Computed values

monoclinic calcium palladium arsenide Ca<sub>3</sub>Pd<sub>2</sub>As<sub>4</sub> in C2/m by MACE-MPA-0 (machine-learned potential) => lowest zone-centre optic mode frequency (negative when imaginary) 53.77 1/cm